{"compound": "AcRhSbO₆", "space_group": "P3̄1c", "method": "DFT (r2SCAN)", "net spin moment [μ_B/atom]": 0.11}
{"compound": "Y6RuO12", "space_group": "R-3", "method": "DFT (r2SCAN)", "net spin moment [μ_B/atom]": 0.11}